Simulation summary

1. B2S2O9 (space group No. 5): r2SCAN+D3(BJ) (remark: without LO-TO splitting) top optical phonon 1451 cm⁻¹
2. Na3ClF2 (space group No. 164): HSE06+BSE refractive index at 589 nm with excitons 1.590
3. Sr3PbTe4 (space group No. 47): r2SCAN+rVV10 calculated smallest direct gap 1.960 eV
4. Ga2GeTe (space group No. 122), (001) biaxial strain, ε = +3%: optPBE-vdW energy relative to the unstrained cell 10.23 meV/atom, mean in-plane stress, positive in tension 1.898 GPa